Simulation summary

We ran r²SCAN on a self-trapped hole in B4C [Cm] (remark: no self-trapped carrier was found) and found that its E_trap is 0.00 eV.

When an electron trapped by its own lattice distortion in triclinic Fe3Al2Si3 [P-1] is calculated with r²SCAN (remark: no self-trapped carrier was found), the E_trap is 0.00 eV.

We ran r²SCAN+rVV10 on an electron trapped by its own lattice distortion in orthorhombic CsSeCN [Pnma] and found that its E_trap is 1.35 eV, its depth of the level below the bottom of the conduction band is 3.63 eV and its energy cost of the lattice distortion is 2.28 eV.

When an electron trapped by its own lattice distortion in monoclinic Ag2ZnIn2S5 [Cm] is calculated with r²SCAN (remark: no self-trapped carrier was found), the E_trap is 0.00 eV.